Calculated properties

| Formula | Symmetry | Case | Method | Remark | Result |
|---|---|---|---|---|---|
| BaZr/amorphous Al2O3 gate stack | - | - | DFT-r2SCAN | a learned potential made the glass; this method failed a lab check: effective work function on HfO₂ | effective work function (EWF) 3.25 eV |
| cubic Co2FeSi | Fm-3m | (211) slab | DFT-r2SCAN | - | work function 4.31 eV |